Relaxed structures from a DFT study of the gas-phase protolysis MoO(OH)3Cl + H2O → MoO(OH)4 + HCl

They can include metastable forms and fragments. Learned potentials proposed many of the starting structures.

A free molecule (4 H, 1 Mo and 5 O atoms, singlet), relaxed in ωB97X-D3(BJ):
10
pbc="F F F"
Mo -0.024 -0.224 0.372
O 0.735 -0.661 -1.351
H 0.488 -1.547 -1.651
O 1.341 1.109 0.163
H 1.921 0.906 -0.582
O -1.685 -0.827 -0.246
H -2.164 -0.455 -0.996
O -0.714 1.114 1.485
H -0.38 2.018 1.429
O 0.483 -1.434 1.375

The reactants' complex (1 Cl, 5 H, 1 Mo and 5 O atoms, singlet), relaxed in ωB97X-D3(BJ):
12
pbc="F F F"
Mo -0.548 0.668 0.037
Cl -1.63 -1.469 -0.372
O -0.195 0.464 -1.807
H -0.732 -0.132 -2.343
O 0.868 1.819 0.345
H 1.753 1.426 0.385
O -0.576 -0.032 1.79
H -1.186 -0.741 2.022
O -1.859 1.658 0.034
O 1.467 -0.849 0.035
H 1.239 -1.517 0.695
H 1.399 -1.295 -0.821
